Computed values

In2ZnTe2 in P21/m was studied in PET-OMAD-S (machine-learned potential), where its polycrystalline shear modulus in the Voigt-Reuss-Hill approximation equals 13.73 GPa, its Hill-averaged Young's modulus equals 37.00 GPa, its Hill-averaged Poisson ratio equals 0.347, its longitudinal wave velocity of the polycrystalline aggregate equals 2.990 km/s, its polycrystalline transverse sound velocity equals 1.447 km/s and its elastic Debye temperature θD equals 159.7 K.
Within PET-OMat-S (machine-learned potential), RuNi3Cu2 in P3m1 is found to have a polycrystalline shear modulus in the Voigt-Reuss-Hill approximation of 83.36 GPa, a Hill-averaged Young's modulus of 218.4 GPa, a C11 of 337.6 GPa, a C12 of 140.9 GPa, a C13 of 111.0 GPa and a C33 of 324.6 GPa.
Within PET-OMat-S (machine-learned potential), ZrTiFe2Ir2Ga2 in P-4m2, #115 is found to have a polycrystalline shear modulus in the Voigt-Reuss-Hill approximation of 90.64 GPa, a Hill-averaged Young's modulus of 235.0 GPa, a C11 of 315.9 GPa, a C12 of 120.8 GPa, a C13 of 140.0 GPa and a C33 of 298.0 GPa.
the Sc-Os compound ScOs2 in Fd-3m, #227 was studied in MACE-MPA-0 (machine-learned potential), where its polycrystalline shear modulus in the Voigt-Reuss-Hill approximation equals 94.58 GPa, its Hill-averaged Young's modulus equals 252.3 GPa, its C11 equals 372.1 GPa, its C12 equals 193.2 GPa, its C44 equals 98.15 GPa and its Hill-averaged Poisson ratio equals 0.334.
Within Stillinger-Weber (force field), Cd2Zn3S3Se2 in R3m, #160 is found to have a polycrystalline shear modulus in the Voigt-Reuss-Hill approximation of 37.69 GPa, a Hill-averaged Young's modulus of 96.05 GPa, a Hill-averaged Poisson ratio of 0.274, a longitudinal wave velocity of the polycrystalline aggregate of 4.988 km/s, a polycrystalline transverse sound velocity of 2.783 km/s and an elastic Debye temperature θD of 324.2 K.
Within DFT-LDA, GaAlPSb in P3m1 is found to have a polycrystalline shear modulus in the Voigt-Reuss-Hill approximation of 36.78 GPa, a Hill-averaged Young's modulus of 93.08 GPa, a C11 of 115.1 GPa, a C12 of 43.23 GPa, a C13 of 31.84 GPa and a C33 of 153.0 GPa.
Within MACE-MPA-0 (machine-learned potential), the Er-Lu-Ni-Ga compound ErLuNi2Ga4 in Amm2, #38 is found to have a polycrystalline shear modulus in the Voigt-Reuss-Hill approximation of 49.46 GPa, a Hill-averaged Young's modulus of 126.5 GPa, a Hill-averaged Poisson ratio of 0.279, a longitudinal wave velocity of the polycrystalline aggregate of 4.194 km/s, a polycrystalline transverse sound velocity of 2.323 km/s and an elastic Debye temperature θD of 301.3 K.
GaAl4BAs6 in P3m1, #156 was studied in GGA-PBEsol, where its polycrystalline shear modulus in the Voigt-Reuss-Hill approximation equals 41.93 GPa, its Hill-averaged Young's modulus equals 106.3 GPa, its C11 equals 133.5 GPa, its C12 equals 48.43 GPa and its C13 equals 40.62 GPa.
Within MACE-MPA-0 (machine-learned potential), the manganese iron silicide Mn5Fe6Si in Immm, #71 is found to have a polycrystalline shear modulus in the Voigt-Reuss-Hill approximation of 90.69 GPa, a Hill-averaged Young's modulus of 217.7 GPa, a Hill-averaged Poisson ratio of 0.200, a longitudinal wave velocity of the polycrystalline aggregate of 5.493 km/s, a polycrystalline transverse sound velocity of 3.363 km/s and an elastic Debye temperature θD of 496.9 K.
Sr2ScNbO6 in C2/m was studied in MACE-MPA-0 (machine-learned potential), where its polycrystalline shear modulus in the Voigt-Reuss-Hill approximation equals 75.38 GPa, its Hill-averaged Young's modulus equals 192.3 GPa, its Hill-averaged Poisson ratio equals 0.275, its longitudinal wave velocity of the polycrystalline aggregate equals 6.971 km/s, its polycrystalline transverse sound velocity equals 3.881 km/s and its elastic Debye temperature θD equals 539.4 K.
the Ti-Cr-Ga compound TiCr5Ga2 in P-4m2, #115 was studied in PET-OMat-S (machine-learned potential), where its polycrystalline shear modulus in the Voigt-Reuss-Hill approximation equals 86.28 GPa, its Hill-averaged Young's modulus equals 217.5 GPa, its C11 equals 284.1 GPa, its C12 equals 60.58 GPa, its C13 equals 98.12 GPa and its C33 equals 283.5 GPa.
V3Mo3Ge2 in Pmm2 was studied in MACE-MPA-0 (machine-learned potential), where its polycrystalline shear modulus in the Voigt-Reuss-Hill approximation equals 100.6 GPa, its Hill-averaged Young's modulus equals 258.7 GPa, its Hill-averaged Poisson ratio equals 0.286, its longitudinal wave velocity of the polycrystalline aggregate equals 6.303 km/s, its polycrystalline transverse sound velocity equals 3.450 km/s and its elastic Debye temperature θD equals 470.9 K.
Within PET-MAD-S 1.6+D3(BJ) (machine-learned potential), Sc2In2As3F3 in C2 is found to have a polycrystalline shear modulus in the Voigt-Reuss-Hill approximation of 16.87 GPa, a Hill-averaged Young's modulus of 45.16 GPa, a Hill-averaged Poisson ratio of 0.339, a longitudinal wave velocity of the polycrystalline aggregate of 3.867 km/s, a polycrystalline transverse sound velocity of 1.910 km/s and an elastic Debye temperature θD of 229.2 K.
Within PET-MAD-S 1.6 (machine-learned potential), antiperovskite Sr3SnO in Pm-3m, #221 is found to have a polycrystalline shear modulus in the Voigt-Reuss-Hill approximation of 36.39 GPa, a Hill-averaged Young's modulus of 87.84 GPa, a C11 of 89.38 GPa, a C12 of 30.22 GPa, a C44 of 41.80 GPa and a Hill-averaged Poisson ratio of 0.207.
Within HSE, A15 Nb3Au (remark: doubtful: the k-mesh, or the interpolation on it, may be too coarse) is found to have a polycrystalline shear modulus in the Voigt-Reuss-Hill approximation of 49.01 GPa, a Hill-averaged Young's modulus of 135.6 GPa, a C11 of 328.3 GPa, a C12 of 127.2 GPa and a C44 of 28.93 GPa.
ordered LaAs0.8Sb0.2 in R-3m, #166 was studied in SevenNet-l3i5 (machine-learned potential), where its polycrystalline shear modulus in the Voigt-Reuss-Hill approximation equals 29.96 GPa, its Hill-averaged Young's modulus equals 77.41 GPa, its C11 equals 98.09 GPa, its C12 equals 36.97 GPa, its C13 equals 49.48 GPa and its C33 equals 90.38 GPa.